Computed values

Task: estimate the r2SCAN result for YMn3Pd12 (P4/mmm).
Answer: shear modulus 52.7 GPa, elastic modulus 142 GPa, Poisson's ratio ν 0.35, density 10.3 g/cm^3, hydrostatic bulk modulus 154 GPa and universal anisotropy factor A_U 1.2

Task: estimate the r2SCAN result for CaScCu2Ge2 (P-3m1).
Answer: shear modulus 50.4 GPa, elastic modulus 125 GPa, Poisson's ratio ν 0.24, density 5.44 g/cm^3, hydrostatic bulk modulus 75.2 GPa and universal anisotropy factor A_U 0.79

Task: estimate the r2SCAN+rVV10 result for C13H12Br2N4OPb (P-1).
Answer: shear modulus 7.6 GPa, elastic modulus 19.9 GPa, Poisson's ratio ν 0.31, density 2.70 g/cm^3, hydrostatic bulk modulus 14.8 GPa and universal anisotropy factor A_U 5.6

Task: estimate the r2SCAN result for TbVB4 (Pbam).
Answer: shear modulus 203 GPa, elastic modulus 464 GPa, Poisson's ratio ν 0.14, density 6.97 g/cm^3, hydrostatic bulk modulus 214 GPa and universal anisotropy factor A_U 0.18

Task: estimate the r2SCAN result for EuDy2S4 (Pnma).
Answer: shear modulus 34.6 GPa, elastic modulus 87.2 GPa, Poisson's ratio ν 0.26, density 5.99 g/cm^3, hydrostatic bulk modulus 58.4 GPa and universal anisotropy factor A_U 0.37

Q: What does r2SCAN give for Sc5Zr3N8 (R-3m)?
A: The shear modulus is 173 GPa, the elastic modulus is 416 GPa, the Poisson's ratio ν is 0.20, the density is 5.45 g/cm^3, the hydrostatic bulk modulus is 231 GPa and the universal anisotropy factor A_U is 0.00.

Task: estimate the r2SCAN result for MoMnP2 (P63/mmc).
Answer: shear modulus 113 GPa, elastic modulus 271 GPa, Poisson's ratio ν 0.19, density 6.34 g/cm^3, hydrostatic bulk modulus 143 GPa and universal anisotropy factor A_U 0.66

Q: What does r2SCAN give for La2SnO5 (Pbam)?
A: The shear modulus is 69.2 GPa, the elastic modulus is 181 GPa, the Poisson's ratio ν is 0.31, the density is 7.26 g/cm^3, the hydrostatic bulk modulus is 156 GPa and the universal anisotropy factor A_U is 0.31.

Q: What does r2SCAN give for TaWCrMn (F-43m)?
A: The shear modulus is 132 GPa, the elastic modulus is 342 GPa, the Poisson's ratio ν is 0.29, the density is 14.1 g/cm^3, the hydrostatic bulk modulus is 276 GPa and the universal anisotropy factor A_U is 0.48.

Q: What does r2SCAN give for CaLaNiCu (Amm2)?
A: The shear modulus is 17.5 GPa, the elastic modulus is 46.8 GPa, the Poisson's ratio ν is 0.33, the density is 5.38 g/cm^3, the hydrostatic bulk modulus is 45.8 GPa and the universal anisotropy factor A_U is 0.26.

Q: What does r2SCAN give for Pt2GaCrO8 (Cmmm)?
A: The shear modulus is 98.9 GPa, the elastic modulus is 261 GPa, the Poisson's ratio ν is 0.32, the density is 8.63 g/cm^3, the hydrostatic bulk modulus is 240 GPa and the universal anisotropy factor A_U is 3.5.

Task: estimate the r2SCAN result for K2SiO2(NH2)2 (P21/c).
Answer: shear modulus 19.1 GPa, elastic modulus 47.3 GPa, Poisson's ratio ν 0.24, density 2.27 g/cm^3, hydrostatic bulk modulus 29.7 GPa and universal anisotropy factor A_U 0.28

Task: estimate the r2SCAN+U result for KCr(PO4)F (Pna21).
Answer: shear modulus 57.4 GPa, elastic modulus 141 GPa, Poisson's ratio ν 0.23, density 3.20 g/cm^3, hydrostatic bulk modulus 86.8 GPa and universal anisotropy factor A_U 0.12

Q: What does r2SCAN give for Y3AgAu (Cmcm)?
A: The shear modulus is 33.5 GPa, the elastic modulus is 86.3 GPa, the Poisson's ratio ν is 0.29, the density is 7.48 g/cm^3, the hydrostatic bulk modulus is 68.5 GPa and the universal anisotropy factor A_U is 0.04.

Q: What does r2SCAN give for Nb3Se3S (P63/m)?
A: The shear modulus is 51.0 GPa, the elastic modulus is 128 GPa, the Poisson's ratio ν is 0.25, the density is 6.21 g/cm^3, the hydrostatic bulk modulus is 83.2 GPa and the universal anisotropy factor A_U is 0.30.

Q: What does r2SCAN give for Heusler Ni2TiIn?
A: The shear modulus is 51.2 GPa, the elastic modulus is 139 GPa, the Poisson's ratio ν is 0.36, the density is 8.33 g/cm^3, the hydrostatic bulk modulus is 164 GPa and the universal anisotropy factor A_U is 1.1.